Simulation summary

When the gas-phase electron-impact dissociative ionization Al(NH2) + e⁻ → Al⁺ + NH2 + 2e⁻ is calculated with CCSD(T)//ωB97X-D3(BJ) (remark: not checked against measurements), the thermochemical threshold energy at 0 K is 10.33 eV.
When an O atom (neighbours Ga at 1.92 Å (which has 4 O), Zn at 1.98 Å (4 O), Zn at 2.04 Å (4 O), In at 2.24 Å (4 O); 3.11 Å from the defect) at an O vacancy (charge +1; the missing O was bonded to 1 In, 1 Ga and 1 Zn; nearest metals In at 2.3 Å, Zn at 2.6 Å, Zn at 2.8 Å, Ga at 2.9 Å and In at 3.1 Å) in low-density amorphous structure of InGaZnO4 at 5.24 grams per cubic centimetre is calculated with r2SCAN meta-GGA (remark: not checked against measurements; a learned potential made the glass; it may ionize in a larger cell; this form is never the stable one in HSE06), the isotropic ¹⁷O hyperfine coupling is -125 MHz, the principal ¹⁷O hyperfine value (smallest in size) is -115 MHz, the principal ¹⁷O hyperfine value (middle in size) is -115 MHz and the principal ¹⁷O hyperfine value (largest in size) is -144 MHz.
When a Be-for-Ga substitution in alpha-gallium(III) nitride (ground-state configuration in each charge state) is calculated with DD-r²SCAN (remark: not checked against measurements), the relaxation volume (charge 0) is -3.2 Å³, the slope of the formation energy with tensile biaxial strain in the (001) plane (charge 0) is 106 meV/% and the slope of the formation energy with tensile strain under uniaxial stress along [100] (charge 0) is 36 meV/%.
When the initial uptake of tricarbonyl(trimethylenemethane)ruthenium after the inhibitor butyl(dimethylamino)dimethylsilane (100 Pa; a full layer wherever it stays) on bare (100) face of TiN vs. amorphous SiO2 with 4.1 OH per nm² (P_prec = 10 Pa) is calculated with transition-state theory on optB88-vdW//r²SCAN+rVV10 (no better than guessing on published processes) (remark: r2SCAN+rVV10 missed its lab check on sticking probabilities; first steps on ideal surfaces, not a film's selectivity; one patch of a glass that a learned potential made; the limits are for a further step that takes 1 s or no time; the reference surface relaxed to a lower form; the slab has a lower form; this approach missed its lab check on selectivity; uptake on SiO2 is rough), the lower limit of log10 of the uptake rate on TiN(100) over that on SiO2 (150 °C) is 13.4, the lower limit of log10 of the uptake rate on TiN(100) over that on SiO2 (250 °C) is 8.6, the lower limit of log10 of the uptake rate on TiN(100) over that on SiO2 (350 °C) is 5.3, the upper limit of log10 of the uptake rate on TiN(100) over that on SiO2 (150 °C) is 19.4, the upper limit of log10 of the uptake rate on TiN(100) over that on SiO2 (250 °C) is 18.6 and the upper limit of log10 of the uptake rate on TiN(100) over that on SiO2 (350 °C) is 17.6.
When polar orthorhombic ZrO2 (space group 29) with a cation-site Ti fraction of 6.25% (epitaxial constraint: polar phase (111), biaxial strain +3%, orientation of lowest energy for this phase, 1 SQS, Zr30Ti2O64) is calculated with r²SCAN+rVV10 (remark: the best-oriented polar phase is strongly distorted), the mean Bader charge of Ti is 2.36 e, the mean Bader charge of Zr is 2.69 e and the mean Bader charge of O is -1.33 e.
When a free-standing 0.21 nm thick (0001) film of Ru in P63/mmc (1 atomic layer, 300 K, current along [1-100]) is calculated with RPBE on rescaled r²SCAN geometries (remark: not checked against measurements), the ballistic conductance per width (Fermi level shifted by -0.2 eV) is 9.20 G₀/nm, the ballistic conductance per width (Fermi level shifted by -0.1 eV) is 9.05 G₀/nm, the ballistic conductance per width (Fermi level shifted by +0.1 eV) is 8.54 G₀/nm and the ballistic conductance per width (Fermi level shifted by +0.2 eV) is 8.51 G₀/nm.
When gaseous MoCl4Br (name: bromotetrachloromolybdenum) is calculated with ωB97X-D3(BJ), the shortest Mo-Cl distance (center to ligand) is 2.188 Å, the longest Mo-Cl distance (center to ligand) is 2.279 Å, the Mo-Br distance is 2.369 Å, the smallest Br-Mo-Cl angle is 88 degrees, the largest Br-Mo-Cl angle is 122 degrees and the smallest Cl-Mo-Cl angle is 88 degrees.
When an O atom (bonded to 1 In, 1 Ga and 2 Zn; to 1 Ga and 2 Zn without the defect; 3.42 Å from the defect) at an O vacancy (charge 0; the missing O was bonded to 1 In, 1 Ga and 2 Zn; nearest metals Zn at 1.7 Å, In at 1.7 Å, Ga at 2.0 Å, Zn at 2.4 Å and Zn at 3.5 Å) in amorphous phase of In-Ga-Zn-O with 2:1:3 cation stoichiometry is calculated with r2SCAN meta-GGA (remark: such values missed their lab check; a learned potential made the glass; it may ionize in a larger cell; includes a lasting rearrangement of the glass), the quadrupole coupling C_Q of ¹⁷O is -2.74 MHz and the field-gradient asymmetry η is 0.43.